First-principles data

[r2SCAN] (010)-oriented CdZn2Ge3As2P4 surface [Fdd2, orthorhombic]: ionization energy = 5.46 eV
[r2SCAN's bands fitted to HSE06's (with spin-orbit coupling)] silicon ditelluride [P21/c, monoclinic], temperature: 900, bands: hse06, carriers: electrons, doping: 19: band gap used in the calculation (HSE06 with spin-orbit coupling) = 1.45 eV
[G0W0@r2SCAN] B2AsP [P-4m2, tetragonal]: p-type Fermi surface complexity factor Nv*K* from G0W0 = 1.1, mh* (G0W0, lightest direction) = 0.36 m₀, G0W0 hole effective mass along the heaviest direction = 0.40 m₀, assured Fermi surface complexity factor for holes from G0W0 = 1.1, assured valence-band density of states effective mass in the G0W0 approximation = 0.41 m₀
[r2SCAN] ScTaB4 [Immm, orthorhombic]: formation energy per atom = -0.95 eV/atom
[HSE06] CuMg2AlTe4 [I-42m, tetragonal]: magnetic moment per atom = 0.00 μB per atom
[r2SCAN] CaCoIr3Sn2Sb10 [P1, triclinic]: shear modulus = 60 GPa, tensile modulus = 150 GPa
[r2SCAN] (221)-oriented K2HfO3 surface [Cmcm, orthorhombic]: E_surf = 0.62 J/m2
[r2SCAN] (10-12)-oriented Sc3Pt2AuSnSb2 surface [P3m1, trigonal] (remark: may be polar): E_surf = 1.44 J/m2
[linear response in PBEsol] β″-MgAl3: electron-phonon mass enhancement parameter λ = 0.40
[at 0 K, r2SCAN+rVV10] BaBS3 [P1, triclinic]: max. clamped EO coefficient rij = 4.21 pm/V, clamped Pockels figure of merit n³r maximised over direction = 38.3 pm/V, maximum ratio of clamped n³r to the dielectric constant in the field direction = 3.75 pm/V
[r2SCAN] (010)-oriented Ba2SrIr2O9 surface [Cm, monoclinic]: E_surf = 0.67 J/m2
[r2SCAN] (10-12)-oriented Sr6Ca2ScO9 surface [P-31m, trigonal]: E_surf = 0.68 J/m2
[r2SCAN] SrMg2Ga2N4 [P4/m, tetragonal]: shear modulus = 70 GPa, tensile modulus = 179 GPa
[r2SCAN] LiMgTi2TaC2O3 [P21/m]: mean atomic volume = 10.0 A^3/atom
[r2SCAN] Co4AlSi6P [P-43m, cubic]: formation energy per atom = -0.39 eV/atom
[r2SCAN] V4C7S8 [P-3, trigonal] (remark: the magnetic order is undecided): largest local moment = 1.08 μB, spontaneous magnetization = 0.16 T, Fermi-level spin polarization magnitude = 76 %, energy gain of the FM state over the most stable alternative spin configuration = 0.0 meV per magnetic atom